1. ScZrIrAg in #216, neutral antisite Ag on the Zr sublattice, 32-atom cell, μ_i = μ_i(pure element): r2SCAN+SOC formation energy 0.7 eV